rock-salt barium oxide, rubidium substitutional on barium (Rb_Ba), on 1 of 27 sublattice sites | r2SCAN+D3(BJ)-ATM | substitution energy 3.71 eV
Cd8Se5Te3 [Pm], Sb substituting for Se (site 1 of 5), 1 in 10 | AM05 (remark: doubtful: it includes the strain energy of another functional's geometry) | substitution energy 2.06 eV